Q: What does r²SCAN give for V4GaGeC2 [P-6m2]?
A: The shear modulus μ is 123 GPa and the E is 305 GPa.